| Crystal | Symmetry | System | Theory | Remark | Result |
|---|---|---|---|---|---|
| BeGeP2 | I-42d | - | r2SCAN+rVV10 | - | density 3.43 g/cm³; energy above competing phases -40 meV/atom; cohesive energy 4.11 eV/atom |
| Ca4GeN4 | P21/c | - | G0W0 with spin-orbit coupling | - | calculated band gap 2.69 eV |
| MgNa2Br4 | Cmmm, #65 | - | r2SCAN+rVV10 | - | bulk modulus 19 GPa |
| Mg2C | Fm-3m, #225 | Ni_i | the study of a defect (r2SCAN, against HSE06's band edges) | - | defect's formation energy in mid-gap, under the growth that favours it 2.99 eV; interstitial's formation energy in mid-gap, from its element 2.62 eV |
| ScLa3O6 | P21/c, #14 | - | r²SCAN | - | shear modulus 50 GPa; Young's modulus 135 GPa |
| AlCoFe2 | Immm, #71 | - | r²SCAN | - | elongation of the equilibrium shape 1; flatness of the equilibrium shape 1.01; share of the equilibrium shape on its main form of face 41 %; mean surface energy of the equilibrium shape 2.352 J/m²; formation energy of a 5 nm particle -0.022 eV per atom; sphericity of the equilibrium shape 0.96 |
| As2TeS6 | C2/m, #12 | (401) face | r2SCAN+D4 | - | surface energy 0.24 J/m² |
| ordered Mg0.25Cd0.75S | P-4m2, #115 | neutral V_S | r²SCAN | - | change of the net moment by a vacancy 0.00 μB |
| AlPdLi2 | F-43m, #216 | - | PBEsol | - | bulk modulus 75 GPa |
| LaMg6Ge2 | P-3m1 | (01-13) surface | r²SCAN | on (01−13), next to Ge, La and Mg | energy of H2's fragments side by side in r2SCAN 0.21 eV |
| NiPdSi2 | P21/m | (11-1) surface, no spin | r²SCAN | - | work function 4.82 eV |
| wolframite-type TaScO4 | P2/c, #13 | - | HSE06 | - | calculated least direct gap 5.83 eV |
| Al15Mg8CuO32 | R-3m, #166 | - | PBE0 | the magnetic order is undecided | net magnetic moment 0.04 μB per atom |
| BaLiP | P63/mmc, #194 | - | r²SCAN | - | density 3.78 g/cm³; energy above competing phases -40 meV/atom; cohesive energy 3.44 eV/atom |
| PbNbHf2 | P4/mmm, #123 | (001) face | r²SCAN | - | adsorption energy of CO by r2SCAN -3.42 eV |
| β′-Mo3Gd2O12 | - | - | r²SCAN | the magnetic order is undecided | largest atomic moment 6.86 μB; magnetisation 0.00 T; lead of parallel spins over the best other order 0.0 meV per magnetic atom |
| Y4PbTe3 | I4/mmm, #139 | (100) face | r²SCAN | - | adsorption energy of whole H2 in r2SCAN -0.23 eV |
| ZnNa2SiSe4 | I-4, #82 | - | r2SCAN+rVV10 | - | density 3.78 g/cm³; energy above competing phases 24 meV/atom; cohesive energy 3.38 eV/atom |
| NiFeP | P-62m, #189 | - | r²SCAN | - | density 7.16 g/cm³; energy above competing phases 12 meV/atom; cohesive energy 4.66 eV/atom; states at Fermi level 0.42 per eV per atom |
| Ag2BaSiTe4 | I222, #23 | - | HSE06 | - | calculated least direct gap 0.39 eV; calculated band gap with spin-orbit coupling 0.44 eV |
| Al4SiC4 | P63mc | - | a fit to the RPA's screening (on r2SCAN's bands) | - | inverse range of the screening 1.34 Å⁻¹ |
| ordered Hg0.75Zn0.25S | P-43m, #215 | (100) face | r2SCAN+rVV10 | - | surface energy 0.35 J/m² |
| Sn6GeO8 | F-43m, #216 | - | HSE06 with spin-orbit coupling where it matters, at 300 K | - | density-of-states mass of the electrons in HSE06 1.21 mₑ |
| Rh2CaSi | P63/mmc, #194 | (0001) face | r²SCAN | - | surface energy 1.32 J/m² |
| NiCa2N2 | I4/mmm, #139 | - | r²SCAN | - | bulk modulus 93 GPa |
| Ga5La3O12 | Ia-3d, #230 | - | HSE06 | - | calculated least direct gap 4.77 eV; density 6.28 g/cm³; energy above competing phases -10 meV/atom |
| PtCaF6 | R-3, #148 | - | HSE06 | - | calculated band gap 4.96 eV |
| Mg2Ga2Se3S2 | P-3m1 | scheme: MBD-FI, parts: layers | HSE06+TS (on r2SCAN+rVV10's structures) | - | exfoliation energy in HSE06+TS 20.5 meV/Å² |
| NaInSe2 | R-3m | - | r2SCANh | - | formation energy -1.04 eV per atom |
| CoNb4Si | P4/mcc, #124 | H_i | r²SCAN | - | binding energy of one added H atom 0.45 eV; volume that one added H atom takes up 3.0 Å³; change of the cell's net moment with one H atom added 0.00 μB |
| GaCuTeSe | I212121, #24 | Ni_Ga | r2SCAN+rVV10, against HSE06's band edges | - | defect's acceptor level, above the valence-band top 0.16 eV; defect's deepest level, from the nearer band edge 0.16 eV |
| β-GeS2 | P21/c, #14 | Fe_Ge | the study of a defect in HSE06 (with r2SCAN+rVV10's lattice and size correction) | - | defect's donor level by HSE06, below the conduction-band bottom 3.31 eV; defect's acceptor level by HSE06, above the valence-band top 0.99 eV; defect's deepest level by HSE06, from the nearer band edge 0.99 eV |